DFT results

When MnO6SSr (space group P312) is calculated with PBEsol+SOC, the largest local spin magnetic moment μ_spin is 2.634 μ_B and the largest orbital moment magnitude on any atom is 0.019 μ_B.

We ran SevenNet-0 (machine-learned potential) on CoGa5LaNi (space group C2/c) and found that its B0 is 89 GPa.